Task: estimate the PBE result for Ag3Zn3InSn (Pm) (remark: doubtful: it includes the strain energy of another functional's geometry).
Answer: heat of formation 0.06 eV/atom

Q: What does PBEsol give for hexagonal CIn (P63/mmc)?
A: The heat of formation is 1.40 eV/atom.

Q: What does PBE give for rhombohedral EuSi8Sr3 (R32)?
A: The heat of formation is -0.38 eV/atom.

Task: estimate the PET-OMat-S (machine-learned potential) result for orthorhombic GeH2SnV2 (Pmm2).
Answer: heat of formation -0.05 eV/atom

Task: estimate the optB88-vdW result for HfZrO4 (Pmmn) (remark: doubtful: it includes the strain energy of another functional's geometry).
Answer: heat of formation -3.79 eV/atom

Task: estimate the PBEsol result for cubic AgBr6K2Sb (Fm-3m).
Answer: heat of formation -1.13 eV/atom

Task: estimate the PBE+U result for rhombohedral Fe4MgO8Zn (R3m).
Answer: heat of formation -1.93 eV/atom

Q: What does PBE give for orthorhombic AlMg14Zn (Amm2)?
A: The heat of formation is 0.00 eV/atom.